Crystal	Symmetry	Case	Functional	Remark	Calculated electronic band gap [eV]
Al3V(OH)12	No. 1	-	DFT-HSE06	-	3.5
BeGeV2O8	No. 81	-	DD-r²SCANH with spin-orbit coupling	-	6.9
BaPrMn2O5	No. 123	-	DFT-r2SCAN	4f levels left out	0.0
Cu2PtCl6	C2/m	-	r²SCAN+rVV10	-	0.6
Fe5Al4	No. 139	spin polarization neglected	DFT-r2SCAN	-	0.0
Ca3TeO6	R3	-	DFT-HSE06	-	5.3
CuGaBr4	No. 112	-	HSEsol	-	3.4
MnCuGa4	No. 131	-	DFT-r2SCAN	-	0.0